Calculated properties

4H-SiC [P63mc], Be on Si's site next to interstitial F, 4H polytype, charge -1, on the Si site with 4 C at 1.89 to 1.90 Å by DFT (r2SCAN) (remark: such values missed their lab check) → initial-state Si 2p binding-energy shift from the perfect crystal (mean over 2 atoms 3.1 Å from the defect's centre) -0.33 eV, initial-state Si 2p binding-energy shift from the perfect crystal (one atom 3.2 Å from the defect's centre) -0.79 eV, initial-state Si 2p binding-energy shift from the perfect crystal (one atom 3.3 Å from the defect's centre) -0.67 eV, initial-state C 1s binding-energy shift from the perfect crystal (one atom 3.3 Å from the defect's centre) -0.20 eV, initial-state Si 2p binding-energy shift from the perfect crystal (one atom 3.4 Å from the defect's centre) -0.59 eV
ordered AlSb0.125As0.875 [F-43m], Si atom occupying an Al lattice site (Si_Al), ordered-alloy host, Wyckoff position 16e, coordinated by 3 As and 1 Sb (mean bond length 2.49 Å) by hybrid DFT (HSE06) → distance from the Si atom to its nearest neighbour, As (charge +1) 2.39 Å, displacement of the Si atom from the lattice site (charge +1) 0.02 Å